Computed values

| Crystal | Case | Theory | Remark | Result |
|---|---|---|---|---|
| clean W(110) | reaction Ru(EtCp)2 → Ru(EtCp)* + EtCp* (Ru(EtCp)2 = bis(ethylcyclopentadienyl)ruthenium) at a full inhibitor layer of butanethiol (bound by BuSH → C4H9S* + ½ H2; 6.1 per nm²), slab cell with a surface area of 1.48 nm² | rev-vdW-DF2//r²SCAN+rVV10 | not checked against measurements; from a constrained structure, not a true saddle; the inhibitors move aside, over an unknown barrier | transition-state energy (relative to the separated reactants) 10.41 eV; activation barrier (from the adsorbed state) 10.81 eV; shift of the transition-state energy by the inhibitor (inhibited less uninhibited surface, each at its best site) 13.29 eV |
| amorphous HfO$_2$ film surface with an areal OH density of 6.7/nm² | (cyclopentadienyl)tris(dimethylamido)hafnium adsorbed on a full inhibitor layer of 1,2,4-triazole (bound by triazole + OH* → C2H2N3* + H2O; 4.2 per nm²), less one molecule per cell,, slab cell with a surface area of 1.19 nm² | ωB97M-V//r²SCAN+rVV10 | not checked against measurements; one patch of a glass that a learned potential made | molecular adsorption energy (negative if bound) -1.10 eV |
| amorphous TiO2 with 4.1 OH per nm², carrying the product of O-H* + Ru(chd)(CO)3 → O-Ru(CO)3(chd·H)* | H2 adsorbed, 1.46 nm² cell | r²SCAN+rVV10 | one patch of a glass that a learned potential made | change in the cell's dipole moment on adsorption (positive if its positive end points outward) 0.03 e Å; zero-point correction to the adsorption energy 0.09 eV; harmonic entropy of adsorption (250 °C, 1 bar) -93 J/(mol K) |
| a-MoO$_3$ with 4.1 OH/nm² (Mo native oxide model) | reaction O-H* + Ru(tmm)(CO)3 → O-Ru(CO)3(tmm·H)* (Ru(tmm)(CO)3 = tricarbonyl(trimethylenemethane)ruthenium) at a full inhibitor layer of aniline (bound by aniline + OH* → C6H6N* + H2O; 2.7 per nm²), less one molecule per cell,, in-plane cell area 1.46 nm², pressure of the gas 10 Pa | transition-state theory on HSE06-D3(BJ)//r²SCAN+rVV10 | not checked against measurements; from a constrained structure, not a true saddle; one patch of a glass that a learned potential made; with estimated vibrations | Arrhenius activation energy of the reaction from the adsorbed state (250 °C) 1.22 eV; log10 of the rate constant of the reaction from the adsorbed state in s⁻¹ (250 °C) 1.4; log10 of the forward rate per site in s⁻¹, ignoring the reverse reaction (250 °C) -2.6 |
| β-Si$_3$N$_4$(0001) with a mixed termination of Si-H at 6.0 nm⁻² and NH at 6.0 nm⁻² | bis(ethylcyclopentadienyl)ruthenium adsorbed, in-plane cell area 1.50 nm², pressure of the gas 10 Pa | transition-state theory on optB88-vdW//r²SCAN+rVV10 | not checked against measurements | log10 of the equilibrium fractional coverage by the intact molecule, ignoring reactions (250 °C) -5.3 |
| OH/H$_2$O-terminated GaN(0001), with OH on 3/4 and H$_2$O on 1/4 of the topmost Ga atoms | tricarbonyl(trimethylenemethane)ruthenium adsorbed, slab cell with a surface area of 1.05 nm² | transition-state theory on HSE06-D3(BJ)//r²SCAN+rVV10 | not checked against measurements; the polar slab has an unscreened field; the slab has a lower form | Arrhenius activation energy of molecular desorption (250 °C) 0.42 eV; log10 of the rate constant of molecular desorption in s⁻¹ (150 °C) 12.0; log10 of the rate constant of molecular desorption in s⁻¹ (250 °C) 13.0 |
| amorphous SiO$_2$ film surface with an areal OH density of 4.1/nm² | HfCl4 adsorbed on a full inhibitor layer of benzoic acid (bound by PhCOOH + OH* → C7H5O2* + H2O; 3.4 per nm²), less one molecule per cell,, slab cell with a surface area of 1.45 nm² | transition-state theory on r²SCAN+rVV10 | not checked against measurements; one patch of a glass that a learned potential made; the slab has a lower form; with estimated vibrations | Arrhenius activation energy of molecular desorption (250 °C) 1.58 eV; log10 of the prefactor of molecular desorption in s⁻¹ (250 °C) 18.3; log10 of the rate constant of molecular desorption in s⁻¹ (150 °C) -0.5; log10 of the rate constant of molecular desorption in s⁻¹ (250 °C) 3.1; log10 of the rate constant of molecular desorption in s⁻¹ (350 °C) 5.5 |
| clean Cu(111) | reaction MoO2(acac)2 → C10H13MoO6* + H* (by C-H scission; MoO2(acac)2 = bis(acetylacetonato)dioxomolybdenum), slab cell with a surface area of 1.48 nm² | r²SCAN+rVV10 | not checked against measurements | reaction energy (from the separated reactants to the adsorbed products) -2.18 eV |
| native copper oxide modeled as Cu$_2$O(100) with 5.6 bridging OH nm⁻² | reaction O-H* + HfCl4 → O-HfCl3* + HCl at a full inhibitor layer of bis(dimethylamino)dimethylsilane (bound by SiMe2(NMe2)2 + H* → SiC4H12N* + C2H7N; 1.4 per nm²), less one molecule per cell,, in-plane cell area 1.43 nm², pressure of the gas 10 Pa | transition-state theory on HSE06-D3(BJ)//r²SCAN+rVV10 | not checked against measurements; from a constrained structure, not a true saddle; the true top may be higher; with estimated vibrations | Arrhenius activation energy of the reaction from the adsorbed state (250 °C) 0.73 eV; log10 of the rate constant of the reaction from the adsorbed state in s⁻¹ (250 °C) 6.1 |
| bare TiN(100) | reaction RuCpEt(CO)2 → Ru(C5H5)(CO)2* + Et* (RuCpEt(CO)2 = dicarbonyl(cyclopentadienyl)(ethyl)ruthenium), 1.16 nm² cell | optB88-vdW//r²SCAN+rVV10 | r2SCAN+rVV10 missed its lab check on barriers; a structure isn't fully relaxed | activation barrier (from the adsorbed state) 1.23 eV; transition-state energy (relative to the separated reactants) -0.29 eV |
| clean Mo(110) | reaction MoO2Cl2 → MoOCl2* + O* at a full inhibitor layer of pinacolborane (bound by HBpin → BC6H12O2* + ½ H2; 2.6 per nm²), slab cell with a surface area of 1.54 nm² | optB88-vdW//r²SCAN+rVV10 | not checked against measurements; from a constrained structure, not a true saddle; the top may be a constrained point on the way into the layer | transition-state energy (relative to the separated reactants) 0.64 eV; shift of the transition-state energy by the inhibitor (inhibited less uninhibited surface, each at its best site) 5.27 eV |
| Ru(0001) surface covered by disordered RuO$_2$ with 3.8 OH/nm² (Ru native-oxide model) | reaction CoCp2 → C10H9Co* + H* (by C-H scission, and then H2O leaves to the gas, taking the surface's OH with it; CoCp2 = bis(cyclopentadienyl)cobalt), slab cell with a surface area of 1.57 nm² | r²SCAN+rVV10 | one patch of a glass that a learned potential made | H-O distance at the transition state (a bond that the reaction forms) 1.19 Å; C-H distance at the transition state (a bond that the reaction breaks) 1.44 Å; lower bound on the transition state's imaginary frequency 1044 cm-1; zero-point correction to the transition-state energy (relative to the separated reactants) 0.04 eV |
| clean Ru(0001) | trihydrido(trimethylamine)aluminium adsorbed on a full inhibitor layer of (dimethylamino)trimethylsilane (bound by SiMe3(NMe2) → SiC5H14N* + ½ H2; 1.9 per nm²), less one molecule per cell,, slab cell with a surface area of 1.57 nm² | transition-state theory on optB88-vdW//r²SCAN+rVV10 | not checked against measurements; with estimated vibrations | Arrhenius activation energy of molecular desorption (250 °C) 3.39 eV; log10 of the rate constant of molecular desorption in s⁻¹ (150 °C) -23.5; log10 of the rate constant of molecular desorption in s⁻¹ (250 °C) -15.8; log10 of the rate constant of molecular desorption in s⁻¹ (350 °C) -10.5 |
| bare Co(0001) | reaction CoCp(CO)2 → Co(C5H5)(CO)* + CO* (CoCp(CO)2 = dicarbonyl(cyclopentadienyl)cobalt) at a full inhibitor layer of acetylacetone (enol) (bound by Hacac → C5H7O2* + ½ H2; 2.7 per nm²), less one molecule per cell,, 1.47 nm² cell, gas at 10 Pa | transition-state theory on optB88-vdW//r²SCAN+rVV10 | not checked against measurements; from a constrained structure, not a true saddle; with estimated vibrations | Arrhenius activation energy of the reaction from the adsorbed state (250 °C) 0.40 eV; log10 of the rate constant of the reaction from the adsorbed state in s⁻¹ (250 °C) 9.2; log10 of the forward rate per site in s⁻¹, ignoring the reverse reaction (250 °C) 4.2 |
| wurtzite CoO(0001) with 5.7 bridging OH per nm² (a model of cobalt's native oxide) | reaction [C4H9S]* + MoO2Cl2 → Cl* + [C4H9S]MoO2Cl at a full inhibitor layer of butanethiol (bound by BuSH + OH* → C4H9S* + H2O; 5.7 per nm²), less one molecule per cell,, 1.40 nm² cell, gas at 10 Pa | transition-state theory on HSE06-D3(BJ)//r²SCAN+rVV10 | not checked against measurements; from a constrained structure, not a true saddle; its electronic state is in doubt; other bonds change too; the separated products may be too high; the top may be a constrained point on the way into the layer; with estimated vibrations | log10 of the net rate per site in s⁻¹, ignoring competing reactions (250 °C) -6.1; log10 of the net rate per site in s⁻¹, ignoring competing reactions (400 °C) -4.8; log10 of the net rate per site in s⁻¹, ignoring competing reactions (550 °C) -4.0 |
| bare cubic TaN(100), distorted | reaction Hf(NMe2)4 → C8H23HfN4* + H* (by C-H scission, on the surface's metal atoms; Hf(NMe2)4 = tetrakis(dimethylamido)hafnium) at a full inhibitor layer of 3-hexyne (bound by hexyne → C6H9* + ½ H2; 3.2 per nm²), less one molecule per cell,, 1.54 nm² cell | optB88-vdW//r²SCAN+rVV10 | not checked against measurements; an unconfirmed saddle; its electronic state is in doubt; the ideal slab's distortion is peculiar to this cell | transition-state energy (relative to the separated reactants) -0.17 eV; activation barrier (from the adsorbed state) 1.07 eV; shift of the transition-state energy by the inhibitor (inhibited less uninhibited surface, each at its best site) 2.79 eV |
| amorphous Al$_2$O$_3$ film surface with an areal OH density of 7.2/nm² | reaction O-[C3H9Si]* + ZnEt2 → O-ZnEt* + [C3H9Si]Et (ZnEt2 = diethylzinc) at a full inhibitor layer of (dimethylamino)trimethylsilane (bound by SiMe3(NMe2) + H* → SiC3H9* + C2H7N; 2.7 per nm²), less one molecule per cell,, slab cell with a surface area of 1.11 nm² | rev-vdW-DF2//r²SCAN+rVV10 | not checked against measurements; one patch of a glass that a learned potential made; the slab has a lower form | transition-state energy (relative to the separated reactants) 1.38 eV; activation barrier (from the adsorbed state) 2.34 eV; reaction energy (from the separated reactants to the adsorbed products) -0.03 eV; reaction energy (from the separated reactants to the separated products) 0.48 eV |